Simulation summary

- V3Mo4 (R-3), W_Mo (next to 2 Mo and 6 V), 1 in every 16 substituted: OFR2 density of states within about 0.4 eV of the Fermi energy 0.760 states/eV per atom
- ZrIrAs (P31m), Ge_As (next to 3 Ir and 6 Zr), 1 in every 9 substituted: r2SCAN+rVV10 (remark: doubtful: the average over energy may be far from the value at the Fermi level itself, and can even change the other way) density of states within about 0.4 eV of the Fermi energy 0.562 states/eV per atom
- Mg2La3Al7 (R-3m), Zn_Al (7-fold site), 1 in every 28 substituted: DFT-LDA density of states within about 0.4 eV of the Fermi energy 0.392 states/eV per atom
- WCo4Al (P-3m1), Fe_Co (site 2 of 3), 1 in every 24 substituted: GGA-PBEsol density of states within about 0.4 eV of the Fermi energy 1.311 states/eV per atom, near-EF spin polarization -5.34 %, net μ_spin per cell 4.721 Bohr magnetons, highest spin moment of any atom 0.565 Bohr magnetons
- MgNi2In (P4/mmm): GGA-PBEsol density of states within about 0.4 eV of the Fermi energy 0.549 states/eV per atom
- SrCuZn (P-62m): r²SCAN density of states within about 0.4 eV of the Fermi energy 0.561 states/eV per atom
- Sc3Rh4Ga (R-3m): HSE density of states within about 0.4 eV of the Fermi energy 0.193 states/eV per atom
- PdGaF6 (P-1), neutral Vac_F (site 2 of 3), 32 atoms per supercell: HISS density of states within about 0.4 eV of the Fermi energy 0.291 states/eV per atom
- Ca3ZnO (R-3m), Cl_O, 1 in every 7 substituted: r²SCAN density of states within about 0.4 eV of the Fermi energy 0.558 states/eV per atom
- Ba8RhPt3 (R-3m), neutral Ba vacancy (next to 2 Pt and 1 Rh), 24-atom cell: r2SCAN+D3(BJ)-ATM density of states within about 0.4 eV of the Fermi energy 0.613 states/eV per atom
- SrAuCuSi2 (I-4m2), Zn substituting for Cu, 1 in 5: rev-vdW-DF2 density of states within about 0.4 eV of the Fermi energy 0.306 states/eV per atom
- Ge5Si2C (Cmm2), As_C, 1 in every 4 substituted: HISS density of states within about 0.4 eV of the Fermi energy 0.140 states/eV per atom
- TiIr2In (I4/mmm): HSE density of states within about 0.4 eV of the Fermi energy 0.222 states/eV per atom
- HfPtNiZn (F-43m), neutral Vac_Pt, 32 atoms per supercell: r²SCAN density of states within about 0.4 eV of the Fermi energy 0.559 states/eV per atom
- ZrNb3N4 (P-6m2): TASK density of states within about 0.4 eV of the Fermi energy 0.239 states/eV per atom
- BaCoGa4 (Pmma): OFR2 density of states within about 0.4 eV of the Fermi energy 0.480 states/eV per atom
- La6Ge2Te3S (P-1), neutral La interstitial, 36-atom cell: HSE density of states within about 0.4 eV of the Fermi energy 0.361 states/eV per atom
- Ti3Pt4Si4 (C2/m), neutral Pt_i, 33 atoms per supercell: rMS-RPBEl density of states within about 0.4 eV of the Fermi energy 0.551 states/eV per atom
- Ti3CS (Cmcm), neutral Vac_C, 30 atoms per supercell: GGA-PBEsol density of states within about 0.4 eV of the Fermi energy 0.519 states/eV per atom
- TaRu2Rh (P4/mmm), neutral Ta_Rh, 32 atoms per supercell: r²SCAN density of states within about 0.4 eV of the Fermi energy 0.870 states/eV per atom
- CaCo6Sb4 (P-6m2): AM05 density of states within about 0.4 eV of the Fermi energy 0.831 states/eV per atom, near-EF spin polarization -0.70 %, highest spin moment of any atom 0.022 Bohr magnetons
- Sc3Pd2In3 (P-62m), Zn_In, 1 in every 9 substituted: HISS (remark: doubtful: the average over energy may be far from the value at the Fermi level itself, and can even change the other way) density of states within about 0.4 eV of the Fermi energy 0.444 states/eV per atom
- Al3BN2P2 (P3m1): DFT-LDA density of states within about 0.4 eV of the Fermi energy 0.072 states/eV per atom
- SnIn2GeP4 (Fmm2), neutral In_Sn, 32 atoms per supercell: HSE density of states within about 0.4 eV of the Fermi energy 0.109 states/eV per atom
- Zr3GeN (Cmcm), C_N, 1 in every 6 substituted: HISS density of states within about 0.4 eV of the Fermi energy 0.345 states/eV per atom
- Lu2Au2Sn (P42/mnm): GGA-PBEsol density of states within about 0.4 eV of the Fermi energy 0.397 states/eV per atom, VRH shear modulus G 45.99 GPa, Young's modulus (Voigt–Reuss–Hill average) 119.6 GPa, c11 145.2 GPa, c12 87.60 GPa, c13 69.18 GPa
- TiSn3SAsSe6 (Cm), pair in the far arrangement: HSE06+D3(BJ) density of states within about 0.4 eV of the Fermi energy 0.201 states/eV per atom
- Sc3SnN2 (P6_3/mmc): GGA-PBEsol density of states within about 0.4 eV of the Fermi energy 0.257 states/eV per atom
- TiAl3-type Pd3In, Si_Pd (site 2 of 2), 1 in every 24 substituted: r2SCAN+SOC density of states within about 0.4 eV of the Fermi energy 0.400 states/eV per atom
- Pd5CuAs (P4/mmm), Al_As, 1 in every 4 substituted: r²SCAN density of states within about 0.4 eV of the Fermi energy 0.587 states/eV per atom
- Hf2AlN MAX phase (P6_3/mmc), neutral N_i, 32 atoms per supercell: HSE density of states within about 0.4 eV of the Fermi energy 0.287 states/eV per atom
- HfSnZnN (Cmcm): r²SCAN density of states within about 0.4 eV of the Fermi energy 0.249 states/eV per atom, VRH shear modulus G 18.92 GPa, Young's modulus (Voigt–Reuss–Hill average) 50.32 GPa, polycrystalline Poisson's ratio ν (Hill average) 0.330, aggregate compressional wave velocity VP 2.986 km/s, polycrystalline shear wave velocity 1.506 km/s